amorphous phase of Y2Si2O7, reaction Y-O + H2O → Y-OH + H-O of one molecule with one Y-O bond, at one 2.31 Å bond picked as typical, with the attacked Y bonded to 7 O, and the leaving O to 1 Si and 2 Y at angles of 87° and 127° to the bond, at the transition state by r²SCAN+rVV10 (remark: a learned potential made the glass; other bonds change too; the highest of 2 saddles; the H passes by way of another atom; the attacked bond doesn't fully break) => separation between the Y under attack and the departing O 3.19 Å, distance of the molecule's oxygen atom from the attacked yttrium atom 2.28 Å, r(O_mol···H_transferred) 3.12 Å, d(O_leaving–H_transferred) 1.01 Å